Simulation summary

Crystal, System, Method, Remark, Result
(111)-oriented Si surface capped with H atoms, "reaction Si2H6(g) + H* → Si2H5* + H2(g) (exchange with a surface group; the molecule's Si atom gives one of its own H atoms to the leaving group, and takes the surface's) at a surface Si atom, 1.15 nm² cell", RPBE//r2SCAN+rVV10, not checked against measurements, "activation barrier (from the adsorbed state) 2.08 eV; transition-state energy (relative to the separated reactants) 2.20 eV; reverse barrier (from the adsorbed products) 2.07 eV; overall barrier (largest rise from any state to a later one, desorption included) 2.20 eV"
amorphous SiO2 with 4.1 OH per nm², "etch step (*O)3SiF + HF(g) → (*O)2SiF2 + *OH (HF breaking the Si-O back bond, with a neighbouring group of the surface as the proton's relay), at a site where one Si atom starts bonded to F at 1.59, O at 1.60, O at 1.63, O at 1.63 Å, 1.45 nm² cell", r2SCAN+rVV10, "this method missed its lab check on barriers; one patch of a glass that a learned potential made; one site of one small amorphous model; the reference surface relaxed to a lower form; the surface is metastable, as it has a lower form", activation barrier (from the adsorbed state) 1.66 eV; transition-state energy (relative to the separated reactants) 0.96 eV; reverse barrier 2.46 eV
(0001) surface of β-Si3N4 covered by 6.0 NH2 and 6.0 NH per nm², "reaction Hf-N-H* + SiH2I2 → Hf-N-SiH2I* + HI (next cycle's ligand exchange; following N-H* + HfCl4 → N-HfCl3* + HCl and then N-HfCl3* + NH3 → N-HfCl2(NH2)* + HCl and then N-HfCl2(NH2)* + NH3 → N-HfCl(NH2)2* + HCl and then N-HfCl(NH2)2* + NH3 → N-Hf(NH2)3* + HCl; the grafted Hf is bonded to one N and two NH2 of the surface), 1.50 nm² cell", r2SCAN+rVV10, this method missed its lab check on barriers; a higher saddle may lie on the way, "activation barrier (from the adsorbed state) 1.61 eV; transition-state energy (relative to the separated reactants) -0.34 eV; reverse barrier (from the adsorbed products) 2.02 eV; overall barrier (largest rise from any state to a later one, desorption included) 1.97 eV"
a-Al2O3 slab with 7.2 surface OH per nm², "reaction O-H* + Hf(OtBu)4 → O-Hf(OtBu)3* + tBuOH (Hf(OtBu)4 = tetrakis(tert-butoxo)hafnium), 2.22 nm² cell", HSE06-D3(BJ)//r2SCAN+rVV10, "r2SCAN+rVV10 missed its lab check on barriers; an approximate top, which may be no true saddle; includes a surface proton's move; one patch of a glass that a learned potential made; other bonds change too; the slab has a lower form", activation barrier (from the adsorbed state) 0.20 eV